WSe2 (bottom)/MoSSe (top) bilayer with stacking sequence AbA CbC and Se-Mo-S planes in ascending order, site order bottom to top, uppercase = anion, coherently strained layers | LDA (remark: not checked against measurements) | total energy relative to the AbA BaB configuration: 39.23 meV per unit cell | van der Waals gap (distance between facing atomic planes): 3.263 angstrom | electrostatic potential difference (vacuum above minus vacuum below): -740.5 mV | frequency of the shearing vibration between rigid layers: 9.7 1/cm | wavenumber of the rigid-layer breathing mode: 24.3 1/cm
bilayer of H-WSTe (S-W-Te from the bottom) on MoSe2 with its upper layer shifted 5/6 of the cell's long diagonal from AbA AcA stacking, sites lettered from the bottom, anions in capitals, strained to a common lattice, AbA BaB is at 1/3 | r2SCAN+rVV10 (remark: not checked against measurements) | total energy relative to the AbA BaB configuration: 48.73 meV per unit cell | van der Waals gap (distance between facing atomic planes): 3.512 angstrom | electrostatic potential difference (vacuum above minus vacuum below): 1427.3 mV